B9ClO13 (C2, No. 5) was studied in r2SCAN+rVV10, where its volume equals 10 Å³/atom. Within r2SCAN, Ag4CaLa4Mg (P4/m, No. 83) is found to have a volume of 29 Å³/atom.